Simulation summary

formula, symmetry, case, method, electron affinity χ [eV]
SnSi3CGe3, "Cm, No. 8", "(010) slab, 3.8 Å film", DFT (PBE), 4.37
TlSbSn2O6, "Amm2, No. 38", "(010) slab, 8.6 Å film", optB88-vdW, 3.88